Simulation summary

Within DFT (PBEsol), a selenium atom occupying a phosphorus lattice site (Se_P) (next to 4 Al) in ordered Ga₀.₂Al₀.₈P [#82] (dopant: Se, 20%) is found to have a theoretical largest eigenvalue gap in the neighborhood of the Fermi level of 1.705 eV and a theoretical energy gap between occupied and unoccupied states of 0.000 eV.
Within DFT (PBE), CaV₂O₆ [#12] is found to have a theoretical largest eigenvalue gap in the neighborhood of the Fermi level of 2.722 eV and a theoretical energy gap between occupied and unoccupied states of 2.722 eV.
ordered In₀.₅Al₁.₅O₃ [#146] was studied in HSEsol, where its theoretical largest eigenvalue gap in the neighborhood of the Fermi level equals 5.145 eV and its theoretical energy gap between occupied and unoccupied states equals 5.145 eV.
Within DFT-LDA, a neutral Te vacancy in W2SSe2Te [P3m1] (24-atom cell) is found to have a theoretical largest eigenvalue gap in the neighborhood of the Fermi level of 0.471 eV and a theoretical energy gap between occupied and unoccupied states of 0.471 eV.